First-principles data

PbSnSe2 (R-3m) by DFT-PBEsol (remark: without LO-TO splitting) -> top zone-centre optical mode 142 cm^-1